Simulation summary

According to AM05, Al3Rh3NiPd2Zn3 (#44) (remark: doubtful: it includes the strain energy of another functional's geometry) has an enthalpy of mixing ΔH_mix from the F-43m end members AlRhPdZn and AlRhNiZn of 1.731 meV atom⁻¹.